Calculated properties

Calculations on the Sc(Hf)–F(O) pair in baddeleyite-type HfO₂ (charge +1, spin 1/2, on the O site with 3 Hf at a mean 2.08 Å, about C1 symmetry, nucleus: O with 3 Hf at 2.05 to 2.12 Å, 2.72 Å from the atom with the most spin) with HSE06 hybrid DFT yield a ¹⁷O hyperfine coupling (A_xx + A_yy + A_zz)/3 of -4.29 MHz, an anisotropic ¹⁷O hyperfine coupling constant b (A∥ = a + 2b) of -6.64 MHz, a nuclear quadrupole coupling constant of ¹⁷O of 0.66 MHz, an EFG asymmetry parameter η of 0.88, a spin-up minus spin-down electron count in the atom's Voronoi cell of 0.036 electrons and a PAW-sphere s spin population of the atom of 0.001 electrons.
With HSE06 hybrid DFT, we obtain for Ca on Al's site next to Mg on Al's site in alpha-Al2O3 (R-3c) (charge -1, spin 1/2, about C1 symmetry, nucleus: O with 3 Al at 1.85 to 1.97 Å and 1 Mg at 2.21 Å, 2.16 Å from the atom with the most spin) a ¹⁷O hyperfine coupling (A_xx + A_yy + A_zz)/3 of -64.4 MHz, an anisotropic ¹⁷O hyperfine coupling constant b (A∥ = a + 2b) of -71.6 MHz, a nuclear quadrupole coupling constant of ¹⁷O of -6.88 MHz, an EFG asymmetry parameter η of 0.37, a spin-up minus spin-down electron count in the atom's Voronoi cell of 0.432 electrons and a PAW-sphere s spin population of the atom of 0.011 electrons.